With r2SCAN+rVV10, we obtain for HgPt(CN)$_2$ (space group #4) a V/N of 20.7 Å³ per atom.
Calculations on ZnBe$_2$N$_2$ (space group #119) with r2SCAN yield a V/N of 8.8 Å³ per atom.
Calculations on Be$_2$PtS$_3$ (space group #131) with r2SCAN yield a V/N of 15.8 Å³ per atom.
With r2SCAN+U, we obtain for clinopyroxene FeMgSi2O6 (space group C2/c) a V/N of 10.4 Å³ per atom.
With r2SCAN+U, we obtain for TlNb$_2$MoF$_6$ (space group #166) a V/N of 15.8 Å³ per atom.
Calculations on CsBaBi (space group #129) with PBE yield a V/N of 56.5 Å³ per atom.
Calculations on CaIn$_2$AsP (space group #164) with r2SCAN+rVV10 yield a V/N of 25.5 Å³ per atom.
With PBE, we obtain for Ruddlesden-Popper SrSm$_2$Al$_2$O$_7$ a V/N of 11.7 Å³ per atom.
Calculations on Sr$_6$CuS$_3$ (space group #160) (treated as non-magnetic) with r2SCAN yield a V/N of 34.1 Å³ per atom.
Calculations on Na2LiAs (space group P63/mmc) with PBE yield a V/N of 22.0 Å³ per atom.
With r2SCAN, we obtain for CrMnFe$_4$As$_2$ (space group #11) a V/N of 14.0 Å³ per atom.
Calculations on Pd$_3$AuSn$_2$Sb$_6$ (space group #148) with r2SCAN yield a V/N of 23.7 Å³ per atom.